Computed values

Q: What does GGA-PBEsol give for copper-site phosphorus (site 2 of 2) in famatinite-type Cu₃AsSe₄ (1 in 12)?
A: The substitution energy is 1.70 eV.

Q: What does HSE give for BaScAu(100) surface [P4/nmm, #129] (9.6 Å film) (remark: doubtful: it includes the strain energy of another functional's geometry)?
A: The surface energy is 0.66 J/m2.

Task: estimate the MS-B86bl result for TiMoC [R3m, #160].
Answer: density of states within about 0.4 eV of the Fermi level 0.710 states/eV per atom

Q: What does HSE give for a neutral Co-on-Mo antisite (next to 2 Co, 10 Mo and 2 Ti) in TiMo6Co [C2/m] (24-atom cell)?
A: The density of states within about 0.4 eV of the Fermi level is 0.566 states/eV per atom, the spin polarisation near the Fermi level is 10.68 %, the net spin moment of the cell is 8.857 μB and the largest spin moment on one atom is 2.149 μB.

Task: estimate the MACE-MPA-0 (machine-learned potential) result for titanium-site zirconium (site 2 of 3) in Ti₃WAl₂C₂ [P3m1, #156] (1 in 12).
Answer: substitution energy 0.66 eV

Task: estimate the r²SCAN+rVV10 result for the neutral fluorine vacancy (site 1 of 2) in NbS₂F₂ [P-1, #2] (30-atom cell, from the pure elements).
Answer: defect formation energy 5.14 eV

Q: What does vdW-DF-C09 give for ZrCoSi [Pnma, #62]?
A: The density of states within about 0.4 eV of the Fermi level is 0.709 states/eV per atom.

Q: What does rSCAN give for AgAlTe2 [I-42d] (remark: doubtful: it includes the strain energy of another functional's geometry)?
A: The energy of formation is -0.44 eV/atom.

Q: What does PBEsol+DMFT give for a film with its surfaces parallel to the (100) planes of CdCoOS (about 11 Å thick (on the ordered crystal's own axes), with Ca for the outermost Cd) (remark: doubtful: the cells may differ in a second way, such as a distortion that only some of them made, so their differences needn't come from the stated change)?
A: The largest lasting moment of a d shell in the paramagnet is 2.525 μB and the largest instantaneous moment of a d shell is 2.606 μB.

Q: What does LDA+SOC give for ZrAu(110) surface [P4/mmm, #123] (10.7 Å film)?
A: The density of states within about 0.2 eV of the Fermi level is 1.243 states/eV per atom.

Task: estimate the rVV10 result for a neutral Se vacancy (site 2 of 3) in Hf4SnS7Se3 [P3m1] (45-atom cell) (remark: doubtful: the moment doesn't fit the electron count, so bands are partly filled on this k-mesh).
Answer: theoretical gap between filled and empty levels 0.000 eV

Task: estimate the LDA result for tantalum-site molybdenum in L12 TaCo₃ [Pm-3m, #221] (1 in 8).
Answer: density of states within about 0.4 eV of the Fermi level 1.087 states/eV per atom